HSE06 (relaxed in HSE06) gives F on O's site in amorphous InGaZnO4 (at an O site originally bonded to Ga at 1.93 Å, Zn at 1.95 Å, Ga at 1.97 Å) (remark: a learned potential made the glass; not checked against measurements; one site in one model; includes a lasting rearrangement of the glass) a transition level (1−/1+) below E_c of -0.97 eV.